First-principles data

[r2SCAN+rVV10] BaAgS₂ in P4/mmm: product of resistivity and electron mean free path along the least favourable axis = 936 ×10⁻¹⁶ Ω m²
[r²SCAN] ErIrGa in Pnma: product of resistivity and electron mean free path along the least favourable axis = 40.7 ×10⁻¹⁶ Ω m²